AgYSb2 (No. 129) / r²SCAN / total magnetic moment per atom 0.0 μB/atom
Zr5CuBi3 (P63/mcm) / PBEsol / total magnetic moment per atom 0.0 μB/atom
K4CaF6 (R-3c) / r²SCAN / total magnetic moment per atom 0.0 μB/atom
Al7Hf6 (No. 166) / r²SCAN / total magnetic moment per atom 0.0 μB/atom
Zn3Sc2Si (No. 26) / r²SCAN / total magnetic moment per atom 0.0 μB/atom
Nb2Ti (No. 63) / PBEsol / total magnetic moment per atom 0.0 μB/atom
ZrHf5C4 (No. 12) / r²SCAN / total magnetic moment per atom 0.0 μB/atom
WZ aluminum arsenide / r2SCAN+rVV10 / total magnetic moment per atom 0.0 μB/atom
AgPt15B16 (No. 8) / LDA / total magnetic moment per atom 0.0 μB/atom
Ag2HgSiSeS3 (Pmn21) / r2SCAN+rVV10 / total magnetic moment per atom 0.0 μB/atom
CuLi3O3 (No. 136) / r²SCAN / total magnetic moment per atom 0.0 μB/atom
ZnRuNb6 (No. 200) / r²SCAN / total magnetic moment per atom 0.0 μB/atom
SnAu2Th2 (No. 127) / r²SCAN / total magnetic moment per atom 0.0 μB/atom
AuTi2 (No. 139) / r²SCAN / total magnetic moment per atom 0.0 μB/atom
sodium calcium pyrophosphate (Na2CaP2O7) (No. 2) / r²SCAN / total magnetic moment per atom 0.0 μB/atom
Zr5BSb3 (P63/mcm) / r²SCAN / total magnetic moment per atom 0.0 μB/atom
Sc5GeTe4 (I4/m) / r²SCAN / total magnetic moment per atom 0.0 μB/atom
KCdAsO4 (Pnma) / r²SCAN / total magnetic moment per atom 0.0 μB/atom
sudburyite (palladium antimonide) / r²SCAN / total magnetic moment per atom 0.0 μB/atom
CrICl2 (No. 12) / rev-vdW-DF2 (remark: the magnetic order is undecided) / total magnetic moment per atom 0.8 μB/atom
Hf3ScS6 (No. 12) / r2SCAN+rVV10 / total magnetic moment per atom 0.0 μB/atom
scheelite-type sodium neodymium tungstate (No. 82) / HSE06 (remark: 4f moments left out) / total magnetic moment per atom 0.0 μB/atom
Sr2CaB2O6 (No. 15) / HSE06 / total magnetic moment per atom 0.0 μB/atom
1T-niobium ditelluride / rev-vdW-DF2 / total magnetic moment per atom 0.0 μB/atom
YMn4Si2 (Cmmm) / r²SCAN / total magnetic moment per atom 0.0 μB/atom
Nb15PtC8 (Cm) / r²SCAN / total magnetic moment per atom 0.0 μB/atom
BaCu3Si2 (Cmcm) / revTPSS / total magnetic moment per atom 0.0 μB/atom
AlHf3N4 (Pm-3m) / r2SCAN+rVV10 / total magnetic moment per atom 0.0 μB/atom
SrAcRh (Pmmn) / rev-vdW-DF2 / total magnetic moment per atom 0.0 μB/atom
LaScPt2Ge2 (P-3m1) / r²SCAN / total magnetic moment per atom 0.0 μB/atom
Hg2In2Te (R-3m) / r2SCAN+rVV10 / total magnetic moment per atom 0.0 μB/atom
CrIn8Mg7F40 (No. 2) / r²SCAN (remark: the magnetic order is undecided) / total magnetic moment per atom 0.1 μB/atom